DFT results

crystal, space group, system, functional, remark, result
ZrVSiGe, Pmm2, -, DFT-PBE, -, density of states within about 0.2 eV of the Fermi level 0.886 states/eV per atom
TaNb2N3, P-3m1, -, DFT-PBE, -, density of states within about 0.2 eV of the Fermi level 0.454 states/eV per atom
WC, Cmcm, -, LAK, -, density of states within about 0.2 eV of the Fermi level 0.391 states/eV per atom; mean Fermi velocity 7.702 10⁵ m/s
rock salt HfC, Fm-3m, "(001) biaxial strain, ε = +1%", PW91, -, "density of states within about 0.2 eV of the Fermi level 0.141 states/eV per atom; energy relative to the unstrained cell 4.306 meV/atom; mean in-plane stress, positive in tension 5.350 GPa"
Ti2ZrC3, I4/mmm, -, SCAN, -, density of states within about 0.2 eV of the Fermi level 0.124 states/eV per atom
Fe3CoPdNi, Cm, +2.4% uniaxial strain along [001], DFT-PBEsol, -, "density of states within about 0.2 eV of the Fermi level 0.869 states/eV per atom; spin polarisation near the Fermi level -57.36 %; largest spin moment on one atom 2.691 μB; energy relative to the unstrained cell 4.144 meV/atom; uniaxial stress, positive in tension 4.377 GPa"
InBSF4, F-43m, -, DFT-r2SCAN, doubtful, density of states within about 0.2 eV of the Fermi level 0.071 states/eV per atom
CuInS2, R-3m, -, revTPSS, doubtful, density of states within about 0.2 eV of the Fermi level 0.301 states/eV per atom